## M-phase (P21/c) ZrO2 (-111) film with 3 layers of metal ions and vacuum on both sides, with 4 H2O taken up on each face per 44 Å² cell
LDA on r2SCAN+rVV10 geometries results
remark: the same calculation in r2SCAN+rVV10 missed its lab check
surface energy γ (mean of both faces, relative to the crystal and free H2O at 0 K): -0.8 J m⁻²
mean H2O uptake energy per molecule, relative to the adsorbate-free film (negative if downhill): -1.449 eV